bare Co(0001), ordered monolayer of the alkyne C10H18 (R-C≡CH → RCC* + ½ H2, R = octyl), 5.44 molecules per nm², 2 per cell by rev-vdW-DF2 (remark: this kind of calculation missed its lab check; such changes were mostly too negative) => change in work function on coating -1.47 eV
surface reaction CH2CCH(ads) + O(ads) → CHCCH(ads) + OH(ads) on Ru(10-11) by RPBE//rev-vdW-DF2 => activation barrier from the separately adsorbed reactants 1.46 eV